Formula & System & Method & Remark & Result \\
\hline
substrate-free ZrO$_2$ film with a thickness of 8 cation layers, cut parallel to the (111) plane of the polar Pca21 crystal & c as the polar axis, unpassivated & r2SCAN+rVV10 & not checked against measurements & mean metal–ligand bond distance ⟨d⟩ in metal layer 7 numbered from the positive polar face 2.140 Å; mean metal–ligand bond distance ⟨d⟩ in metal layer 8 numbered from the positive polar face 2.123 Å \\
a free-standing (-101) film of 8 cation layers cut from monoclinic (P21/c) HfO2 & with 3 NH3 taken up on each face per 35 Å² cell & r2SCAN+rVV10 & not checked against measurements; some molecules are loosely bound and turn easily; sensitive to the arrangement of H & mean bond length in cation plane 7 from the higher-E$_{vac}$ surface 2.125 Å; mean bond length in cation plane 8 from the higher-E$_{vac}$ surface 2.146 Å \\
substrate-free Hf$_{0.5}$Zr$_{0.5}$O$_2$ film with a thickness of 8 cation layers, cut parallel to the (011) plane of the polar Pca21 crystal & 1 O removed per 37 Å² on each side and 2 F added for each one removed, polar axis along [001], Hf and Zr on alternating planes, faces identified by the as-cut polarization & r2SCAN+rVV10 & not checked against measurements; the film left that phase as it relaxed, and what it became depends on the search & mean metal–ligand bond distance ⟨d⟩ in metal layer 7 numbered from the positive polar face 2.139 Å; mean metal–ligand bond distance ⟨d⟩ in metal layer 8 numbered from the positive polar face 2.075 Å \\